Calculated properties

PET-OMAD-S+D3(BJ) (machine-learned potential) run on SrCaMgPAs (Cmc21), +3.6% biaxial strain in the (100) plane finished: average volume per atom = 25.1 Å^3/atom
SevenNet-0 (machine-learned potential) run on Lu2Zr2S7 (Fd-3m) finished: average volume per atom = 22.8 Å^3/atom
SevenNet-0 (machine-learned potential) run on Tl4MnSnF12 (R-3m), at 4 GPa finished: average volume per atom = 16.0 Å^3/atom
DFT-PBEsol run on hexagonal Pu-Co compound Pu2Co (P-62m), under biaxial strain of +2.4% in the (0001) plane finished: average volume per atom = 19.3 Å^3/atom